Computed values

Sr4BiSbBr2 (space group P2/m), 1/1 superlattice by PET-OMat-S (machine-learned potential) → Voigt–Reuss–Hill shear modulus 11.41 GPa, VRH Young's modulus 28.93 GPa, Poisson's ratio (Hill) 0.267, longitudinal wave velocity of the polycrystalline aggregate 2.811 km/s, transverse acoustic velocity v_T in polycrystalline form 1.584 km/s, Θ_D (elastic) 155.5 K
Sc3InS6 (space group R3) by PBEsol → V/N 21 Å3/atom
Bi2TaVO8 (space group I-4m2), 1/1 superlattice by r²SCAN → formation enthalpy -2.2 eV per atom
Mg2GeSiN4 (space group I-4) by WC (remark: doubtful: it includes the strain energy of another functional's geometry) → formation enthalpy -1.1 eV per atom
TaCoNiAl (space group P3m1), 3 + 3 superlattice by PET-OMat-S (machine-learned potential) → formation enthalpy -0.5 eV per atom
Ag2Pt (space group P-3m1) by r²SCAN → formation enthalpy -0.1 eV per atom
CuNi (space group P-3m1), 2 + 2 superlattice by vdW-DF → net spin moment 0.2 μB per atom
Hf4MnFeIr2 (space group P4/nmm), 2/2 superlattice by PBEsol → V/N 16 Å3/atom
HfZrTeSe (space group Pm), 2/2 superlattice by PBEsol → V/N 22 Å3/atom
Ag2AlFeS4 (space group I-4) by SevenNet-l3i5 (machine-learned potential) → stiffness matrix element C44 18.93 GPa, max. Γ phonon freq. (computed cell) 378.0 cm-1, Poisson's ratio (Hill) 0.372, longitudinal wave velocity of the polycrystalline aggregate 4.335 km/s, transverse acoustic velocity v_T in polycrystalline form 1.956 km/s, Θ_D (elastic) 234.9 K
Mo4IrRhCo2 (space group P4/nmm), 2/2 superlattice by PBEsol → DOS near E_F (about ±0.4 eV) 0.717 states/eV per atom, Voigt–Reuss–Hill shear modulus 143.8 GPa, VRH Young's modulus 371.9 GPa, Poisson's ratio (Hill) 0.293, longitudinal wave velocity of the polycrystalline aggregate 6.328 km/s, transverse acoustic velocity v_T in polycrystalline form 3.426 km/s
TaMo2 (space group Fd-3m) by HISS → calculated E_g 0.0 eV